[PBEsol+DMFT] YCu2O4 in C2/c, Ag substituting for Cu, 1 in 8: largest persistent d-electron local moment in the paramagnet = 0.688 Bohr magnetons, largest instantaneous d-electron local moment = 0.901 Bohr magnetons
[PBEsol+DMFT] PdAgF4 in C2/m, (100) surface, 3.6 Å film: largest persistent d-electron local moment in the paramagnet = 1.589 Bohr magnetons, largest instantaneous d-electron local moment = 1.718 Bohr magnetons
[PBEsol+DMFT] Ti4SnSiN2 in P-6m2, O substituting for N, 1 in 8: largest persistent d-electron local moment in the paramagnet = 0.179 Bohr magnetons, largest instantaneous d-electron local moment = 1.600 Bohr magnetons
[PBEsol+DMFT] Sc5MoN6(010) in C2/m, thickness t = 4.7 Å: largest persistent d-electron local moment in the paramagnet = 0.397 Bohr magnetons, largest instantaneous d-electron local moment = 1.715 Bohr magnetons, quasiparticle mass enhancement = 1.203
[PBEsol+DMFT] chromium arsenate in Pnma, lead-on-chromium substitution (PbCr), substitution level 1/8: largest persistent d-electron local moment in the paramagnet = 2.956 Bohr magnetons, largest instantaneous d-electron local moment = 3.084 Bohr magnetons
[PBEsol+DMFT] niobium dioxide(010) in P-1, thickness t = 8.6 Å: largest persistent d-electron local moment in the paramagnet = 0.080 Bohr magnetons, largest instantaneous d-electron local moment = 1.466 Bohr magnetons
[PBEsol+DMFT] Sc2MnGe2(100) in P4/mbm, thickness t = 9.8 Å (remark: not the ground state): largest persistent d-electron local moment in the paramagnet = 3.667 Bohr magnetons, largest instantaneous d-electron local moment = 3.780 Bohr magnetons
[PBEsol+DMFT] Mo2RuNiSi2 in R3m, neutral vacancy on the silicon sublattice (VSi) (10-fold site), 24-site supercell: largest persistent d-electron local moment in the paramagnet = 0.376 Bohr magnetons, largest instantaneous d-electron local moment = 1.857 Bohr magnetons
[PBEsol+DMFT] FeSbO4 in Cmmm: largest persistent d-electron local moment in the paramagnet = 4.720 Bohr magnetons, largest instantaneous d-electron local moment = 4.747 Bohr magnetons
[PBEsol+DMFT] CoNi5S8 in F-43m: largest persistent d-electron local moment in the paramagnet = 0.239 Bohr magnetons, largest instantaneous d-electron local moment = 1.541 Bohr magnetons
[PBEsol+DMFT] FePd5, thin film exposing the (010) face, approximately 11 Å thick: largest persistent d-electron local moment in the paramagnet = 3.027 Bohr magnetons, largest instantaneous d-electron local moment = 3.131 Bohr magnetons
[PBEsol+DMFT] MgScNi4 in F-43m: largest persistent d-electron local moment in the paramagnet = 0.097 Bohr magnetons, largest instantaneous d-electron local moment = 0.988 Bohr magnetons
[PBEsol+DMFT] RuSn2 in I4/mcm: largest persistent d-electron local moment in the paramagnet = 0.114 Bohr magnetons, largest instantaneous d-electron local moment = 1.456 Bohr magnetons
[PBEsol+DMFT] Zr3Ti2NbN6 in P3m1, carbon-on-nitrogen substitution (CN) (site 3 of 6), C doping level: 16.7%: largest persistent d-electron local moment in the paramagnet = 0.093 Bohr magnetons, largest instantaneous d-electron local moment = 1.640 Bohr magnetons
[PBEsol+DMFT] Cr2TiTa2C5 in R3m, V substituting for Ti, 1 in 4 (remark: not the ground state): largest persistent d-electron local moment in the paramagnet = 1.511 Bohr magnetons, largest instantaneous d-electron local moment = 2.336 Bohr magnetons
[PBEsol+DMFT] Ca2VO3 in Immm: largest persistent d-electron local moment in the paramagnet = 2.929 Bohr magnetons, largest instantaneous d-electron local moment = 3.000 Bohr magnetons
[PBEsol+DMFT] Sc2VAlO6 in R3: largest persistent d-electron local moment in the paramagnet = 1.927 Bohr magnetons, largest instantaneous d-electron local moment = 2.139 Bohr magnetons
[PBEsol+DMFT] ZnCr2SnO6 in R3, neutral O vacancy (site 1 of 2), 40-atom cell: largest persistent d-electron local moment in the paramagnet = 2.988 Bohr magnetons, largest instantaneous d-electron local moment = 3.138 Bohr magnetons
[PBEsol+DMFT] rhombohedral BiFeO3 in R3c, Cr substituting for Fe, 1 in 6: largest persistent d-electron local moment in the paramagnet = 4.704 Bohr magnetons, largest instantaneous d-electron local moment = 4.733 Bohr magnetons
[PBEsol+DMFT] MnFe6CoB4 in Cmm2: largest persistent d-electron local moment in the paramagnet = 1.656 Bohr magnetons, largest instantaneous d-electron local moment = 2.497 Bohr magnetons
[PBEsol+DMFT] Pt2Ni in I4/mmm, (001) surface, 5.5 Å film: largest persistent d-electron local moment in the paramagnet = 0.461 Bohr magnetons, largest instantaneous d-electron local moment = 1.092 Bohr magnetons, quasiparticle mass enhancement = 1.449
[PBEsol+DMFT] FeIr3 in P4/mmm: largest persistent d-electron local moment in the paramagnet = 0.898 Bohr magnetons, largest instantaneous d-electron local moment = 2.061 Bohr magnetons
[PBEsol+DMFT] Fe12PtPd3 in Im-3m: largest persistent d-electron local moment in the paramagnet = 2.091 Bohr magnetons, largest instantaneous d-electron local moment = 2.542 Bohr magnetons
[PBEsol+DMFT] BaCo2S3 in Cmcm: largest persistent d-electron local moment in the paramagnet = 0.988 Bohr magnetons, largest instantaneous d-electron local moment = 1.732 Bohr magnetons
[PBEsol+DMFT] AgSnCrSe3(010) in Cmcm, thickness t = 7.2 Å: largest persistent d-electron local moment in the paramagnet = 3.245 Bohr magnetons, largest instantaneous d-electron local moment = 3.457 Bohr magnetons
[PBEsol+DMFT] Ti5Ru6As, thin film exposing the (001) face, around 13 Å in thickness, indices relative to the ordered structure's axes: largest persistent d-electron local moment in the paramagnet = 0.155 Bohr magnetons, largest instantaneous d-electron local moment = 1.566 Bohr magnetons, quasiparticle mass enhancement = 1.153
[PBEsol+DMFT] VNi3Se4 in P-43m: largest persistent d-electron local moment in the paramagnet = 0.238 Bohr magnetons, largest instantaneous d-electron local moment = 1.835 Bohr magnetons
[PBEsol+DMFT] BaVO2H in P4/mmm, neutral native oxygen interstitial (O_i), 30-site supercell: largest persistent d-electron local moment in the paramagnet = 1.967 Bohr magnetons, largest instantaneous d-electron local moment = 2.219 Bohr magnetons
[PBEsol+DMFT] CsCo2S2 in I4/mmm: largest persistent d-electron local moment in the paramagnet = 0.498 Bohr magnetons, largest instantaneous d-electron local moment = 1.536 Bohr magnetons, quasiparticle mass enhancement = 1.669
[PBEsol+DMFT] WPtNi2 in I-4m2: largest persistent d-electron local moment in the paramagnet = 0.050 Bohr magnetons, largest instantaneous d-electron local moment = 1.041 Bohr magnetons, quasiparticle mass enhancement = 1.162
[PBEsol+DMFT] CuAsO4(100) in I41md, thickness t = 9.5 Å: largest persistent d-electron local moment in the paramagnet = 0.474 Bohr magnetons, largest instantaneous d-electron local moment = 1.040 Bohr magnetons, quasiparticle mass enhancement = 1.991
[PBEsol+DMFT] Fe2MnSnN in P4/mmm: largest persistent d-electron local moment in the paramagnet = 1.820 Bohr magnetons, largest instantaneous d-electron local moment = 2.569 Bohr magnetons